First-principles data

r2SCAN run on Fe6CoSi in P4/mmm, Sb-on-Si substitution, 1-in-4 replacement finished: substitution energy = 1.58 eV
OFR2 run on gamma-TiAl finished: density of states within about 0.4 eV of the Fermi level = 0.847 states/eV per atom
HSE06 run on YScRhPt in P4mm, neutral vacancy on the Rh sublattice, supercell size: 32 atoms finished: density of states within about 0.4 eV of the Fermi level = 0.418 states/eV per atom
r2SCAN+SOC run on InAl8 in I4/mmm, (001) slab, 6.0 Å thick film finished: calculated band gap = 0.00 eV
rev-vdW-DF2 run on Cd3HgZnS5 in P1, Cu substituting for Cd (site 1 of 3), 1 in 9 (remark: doubtful: it includes the strain energy of another functional's geometry) finished: substitution energy = 1.30 eV
r2SCAN run on ThIrAl in P31m, Ni-on-Ir substitution (next to 3 Al and 6 Th), 1-in-9 replacement finished: lattice constant a = 7.172 Å, lattice constant c = 4.147 Å, mean distance from the doped site to its 9 nearest neighbours = 2.926 Å, change in volume per atom = -0.613 %
rVV10 run on TaMo3Se8 in Pm (remark: doubtful: the average over energy may be far from the value at the Fermi level itself, and can even change the other way) finished: density of states within about 0.4 eV of the Fermi level = 0.362 states/eV per atom
HSE06 run on Sn5Ge7 in P3, In-on-Sn substitution (next to 1 Ge and 3 Sn), 1-in-15 replacement finished: substitution energy = 0.40 eV
r2SCAN run on BaZnGe in P6_3/mmc, (11-20) slab, 8.8 Å thick film finished: electron affinity = 2.75 eV
r2SCAN run on MgLa2CoC in P4/mmm, Al-on-Co substitution, 1-in-6 replacement finished: density of states within about 0.4 eV of the Fermi level = 0.652 states/eV per atom
PBEsol run on HfRu2Si2 in I4/mmm (remark: without LO-TO splitting) finished: highest zone-center phonon = 522 cm-1
HISS run on Ba2Pd6CuP in R-3m finished: calculated band gap = 0.00 eV
r2SCAN run on HfTaW2Si4C8 in Cm (remark: doubtful: it includes the strain energy of another functional's geometry) finished: energy of mixing from HfWSi2C4 and TaWSi2C4 in the P3m1 structure = -1.959 meV/atom
HISS run on Ag2HgGeS2Te2 in Fmm2, neutral Hg vacancy, 32-atom cell finished: density of states within about 0.4 eV of the Fermi level = 0.213 states/eV per atom
PBEsol run on BaSrF2 in R-3m (remark: without LO-TO splitting) finished: highest zone-center phonon = 281 cm-1
HSE06 run on TaVN in P3m1, (11-20) slab, 7.5 Å thick film finished: calculated band gap = 0.00 eV